transition state for diffusion of B into the stepped Mo(321) surface, θ_B = 1.8 atoms/nm², between the lowest surface minimum and the lowest subsurface minimum at depth ≤ 2.15 Å by rev-vdW-DF2 => ν⊥(B) (lower of two modes perpendicular to the path, fixed host) 507 cm-1, larger of the two boron normal-mode frequencies transverse to the reaction path with the host immobilized 741 cm-1
elementary step *SiCl + *H → *HCl + *Si on the Si-terminated (011) surface of IrSi (b < a < c setting) by r2SCAN+rVV10//rev-vdW-DF2 (remark: not checked against measurements) => reaction energy with each species adsorbed separately 1.43 eV
substitutional rhenium on an tungsten site in a-WN, sample mean, one value per site by r²SCAN (remark: not checked against measurements; a learned potential made the glass) => E_f of the substitutional defect relative to bulk Re and bulk W 0.80 eV
ferroelectric LiTaO3 (R3c), interstitial As by r2SCAN with HSE06 band edges (remark: a lower state may be missing; the host's gap is unsure; the guest may have taken a host atom's site) => transition level ε(+/3+) measured from the VBM 4.19 eV, transition level ε(+/3+) measured down from the CBM 1.25 eV, transition level ε(-/+) measured from the VBM 4.24 eV, transition level ε(-/+) measured down from the CBM 1.20 eV
low-density a-InGaZnO₄ (ρ = 5.24 g/cm³), O atom (bonded to 1 In, 1 Ga and 1 Zn; 3.70 Å from the defect) at an O vacancy (charge +2; the missing O was bonded to 1 In, 1 Ga and 1 Zn; nearest metals Ga at 2.1 Å, In at 2.4 Å, Zn at 2.4 Å, Zn at 2.8 Å and In at 3.2 Å) by r²SCAN (remark: not checked against measurements; a learned potential made the glass; without the cell's charged background, about 0.2 eV higher per unit of positive charge; with the core hole its sign may differ) => initial-state O 1s core-level binding energy shift relative to the O average in the defect-free film 0.22 eV, defect-induced initial-state shift in the O 1s binding energy of the same atom 0.14 eV
amorphous indium gallium zinc oxide with an atomic ratio of In:Ga:Zn = 1:3:2, Ga atom (neighbours O at 1.82, 1.88 and 1.89 Å; nearest metal Zn at 3.05 Å; 1.66 Å from the defect) with the most spin in its sphere at an O vacancy (charge +1; the missing O was bonded to 2 Ga and 1 Zn; nearest metals Ga at 1.7 Å, Zn at 2.9 Å, Ga at 3.0 Å, Ga at 3.1 Å and Ga at 3.3 Å) by HSE06 on r2SCAN geometries (remark: a learned potential made the glass; this form is never the stable one in HSE06) => s-orbital spin population in the atom's PAW sphere 0.159 electrons, α minus β p-electron population in the atom's PAW sphere 0.128 electrons, atomic d spin population ρd within the PAW radius 0.004 electrons
V_O near the a-SiO₂/a-InGaZnO₄ interface, 6.3 Å into the amorphous InGaZnO4 from interface 2, total charge +2, reaction: H in the O vacancy + H on a nearby anion → the vacancy + H2 by r²SCAN (remark: one path at one site in one model; the end is hardly a minimum; the reactants have a lower arrangement; only H's modes are counted, with one too many at the saddle; not checked against measurements) => ΔZPE of the forward barrier for H -0.082 eV, ZPE correction to the forward barrier (D) -0.058 eV, ZPE correction to the reverse activation energy (H) -0.005 eV, ZPE correction to the reverse activation energy (D) -0.004 eV, reaction-energy shift from zero-point motion for ¹H -0.077 eV, difference in zero-point energy between products and reactants, with deuterium -0.054 eV
methyl-terminated amorphous SiO₂ with residual OH (2.8 Si-CH₃ and 1.4 OH per nm²), a model of SiOCH, tetrakis(dimethylamido)hafnium adsorbed on a full inhibitor layer of acetic acid (bound by AcOH + OH* → C2H3O2* + H2O; 0.7 per nm²), 1.45 nm² periodic slab model by r2SCAN+rVV10 (remark: not checked against measurements; one patch of a glass that a learned potential made; the slab may have a lower form) => energy change on adsorption of the intact molecule (negative if bound) -0.80 eV
gaseous AlH2(nBu), name: butyldihydridoaluminium by B2GP-PLYP-D3(BJ)//ωB97X-D3(BJ) (remark: not checked against measurements) => adiabatic electron affinity (AEA) 0.17 eV, first VDE of the corresponding monoanion 0.85 eV
monoclinic HfO2 (P21/c), C on O's site next to N on O's site, charge 0, spin 1/2, on the O site with 4 Hf at a mean 2.20 Å and the O site with 3 Hf at a mean 2.08 Å, about C1 symmetry, nucleus: Hf with 6 O at 2.07 to 2.19 Å and 1 N at 2.35 Å, 2.99 Å from the atom with the most spin by r2SCAN on HSE06 geometries (remark: this charge is never the stable one; the isotropic part lacks core polarization) => isotropic hyperfine coupling constant of ¹⁷⁷Hf 36.6 MHz, ¹⁷⁷Hf anisotropic hyperfine parameter b (A∥ = a + 2b) 3.21 MHz
gaseous Mo(allyl)3, name: tris(allyl)molybdenum by r2SCAN-D4//ωB97X-D3(BJ) (remark: not checked against measurements) => vertical ionization energy 6.86 eV, EA_v 1.02 eV, adiabatic electron affinity (AEA) 1.32 eV, first VDE of the corresponding monoanion 1.77 eV
ZrO₂ with the monoclinic P21/c structure, Mg acceptors on 3.12% of the cation sublattice, O-site vacancies (1.56%) providing charge compensation, in-plane lattice fixed to the polar phase's (001) plane at 0% biaxial strain, most stable orientation of this phase, one Zr₃₁MgO₆₃ special quasirandom structure by r2SCAN+rVV10 => effective coordination of Mg atoms 5.7, average first-shell bond length of Mg 2.111 Å, effective coordination of Zr atoms 6.6, average first-shell bond length of Zr 2.137 Å, effective coordination of O atoms 3.4, average first-shell bond length of O 2.137 Å
amorphous In-Ga-Zn oxide (In:Ga:Zn = 3:1:2), O atom (bonded to 2 In and 1 Zn; to 2 In and 2 Zn without the defect; 2.79 Å from the defect) at an O vacancy holding one H (charge -1; as H on metal; the missing O was bonded to 2 In and 2 Zn; nearest metals In at 1.3 Å, In at 1.7 Å, In at 2.8 Å, Zn at 3.8 Å and Ga at 3.8 Å) by r²SCAN (remark: not checked against measurements; a learned potential made the glass; metals trap two of the electrons, and in HSE06 such forms are almost never as stable as charge +1; without the cell's charged background, about 0.2 eV higher per unit of positive charge; with the core hole its sign may differ) => initial-state O 1s core-level binding energy shift relative to the O average in the defect-free film -0.67 eV, defect-induced initial-state shift in the O 1s binding energy of the same atom -0.55 eV
gas-phase reaction ZnMe(SiCl3) → ZnMe + SiCl3 by a collision-limit estimate on r2SCAN-D4//PBE0-D3(BJ) (remark: not checked against measurements) => upper bound on log10(k∞/s⁻¹) at 200 °C -12.3, upper bound on log10(k∞/s⁻¹) at 300 °C -6.9, upper bound on log10(k∞/s⁻¹) at 400 °C -3.1
the reaction CH2N* → HCN* + H* on N-terminated ε-TaN(10-11) by r2SCAN+rVV10//rev-vdW-DF2 (remark: the same calculation in rev-vdW-DF2 missed its lab check) => reaction barrier measured from the adsorbed reactant 0.68 eV
the gas-phase oxygen transfer Pt(CH3)2 + N2O → PtO(CH3)2 + N2 by r2SCAN-D4//ωB97X-D3(BJ) (remark: the same calculation in ωB97M-V missed its lab check on transition metals' reaction enthalpies) => H(products) − H(reactants) at 298 K -79.3 kJ mol⁻¹
the aqueous cleavage of the Si-Ge bond of Si(SiH3)2(OH)-GeH3 (a cluster model of SiGe) by water, 3 further explicit waters, in pure water, direct path with no adduct by LC-ωPBE-D3(BJ)/SMD//B3LYP-D4 (remark: this method missed its lab check) => G_rel of the reactant complex (RC) at 25 °C, with the infinitely separated reactants set to zero 9.9 kJ mol⁻¹, G(intermediate) − G(separated reactants) at 25 °C (bond broken, new group on the center) 91.4 kJ mol⁻¹, Gibbs free energy of the product complex relative to the separated reactants at 25 °C -55.1 kJ mol⁻¹
TiN(001)/monoclinic ZrO₂(010)/TiN(001) capacitor, model's 11 O atoms bonded to three Zr and one Ti in the monoclinic ZrO2(010) in a stack by PBEsol on r2SCAN geometries (remark: atoms' shifts narrowly missed their lab check; one small model of the interface; the stack has a lower, rebuilt form; the stack's own moments are left out; the shift's zero is unsure by a few tenths of an eV) => avg. initial-state O 1s CLS w.r.t. the average BE 3–5.5 Å from the metal in m-ZrO₂(010) 0.35 eV, min. initial-state O 1s BE shift vs. the mean line in m-ZrO₂(010) at 3–5.5 Å from the metal 0.15 eV, maximum O 1s BE shift without core-hole screening, w.r.t. the mean for the region of m-ZrO₂(010) lying 3 to 5.5 Å from the metal 0.57 eV
hexagonal boron nitride, Mo at the B position (MoB) by r2SCAN+rVV10 with HSE06 band edges (remark: a charge may not be stable) => lowest thermodynamically stable charge state -2 e
α-alumina, N–N complex (NO–NO), charge +2, spin 1, about C1 symmetry, nucleus: Al with 4 O at 1.74 to 2.08 Å and 2 N at 1.94 to 2.08 Å, 1.94 Å from the atom with the most spin by HSE => ²⁷Al CQ 6.79 MHz, asymmetry parameter η 0.71, ∫(ρ↑ − ρ↓) dV over the atom's Voronoi cell 0.042 electrons, s-orbital spin population in the atom's PAW sphere -0.001 electrons, net p-electron spin within the atom's projector augmented-wave sphere 0.007 electrons, Nd↑ − Nd↓ in the atom's PAW sphere 0.017 electrons
β-silicon nitride, Zn at the Si position (ZnSi), global-minimum configuration found for each charge state by r²SCAN (remark: not checked against measurements) => relaxation volume of the defect with charge -1, electron chemical potential at the VBM 8.7 Å3, charge-state -1 relaxation volume, Fermi level pinned to the conduction band edge 6.4 Å3
Rh(cyclo[CH2CHCHCHCHCH]) adsorbed on Rh(111) by RPBE//rev-vdW-DF2 (remark: the same calculation in rev-vdW-DF2 missed its lab check) => E_form (ref. Rh(s), CH₄(g), H₂(g)) 7.75 eV
regular Si-Si bonding site near the interface of Si(001) with Si₄O₅N₂, 1.0 Å into the Si from interface 1, total charge 0, reaction: Si-Si + HF → Si-F + H-Si by r2SCAN+rVV10 (remark: one path at one site in one model; not checked against measurements) => ΔE‡ (forward) 1.32 eV, barrier height for the reverse reaction 1.86 eV, reaction energy -0.54 eV
HNEtMe adsorbed on bare Ru(0001), 0.99 intact molecules per nm² by r2SCAN+rVV10 (remark: this method missed its lab check) => adsorption energy, negative when adsorption is favourable -1.63 eV